Simulation summary

DD-RSH-CAM predicts that an Al substitutional on La (Al(La)) in cubic lanthanum oxide in #206 (Wyckoff position 24d, coordinated by 6 O at an average distance of 2.45 Å) has an Al–O nearest-neighbour bond length for charge -2 of 1.82 angstrom and an off-centre displacement of the Al atom at charge -2 of 1.35 angstrom.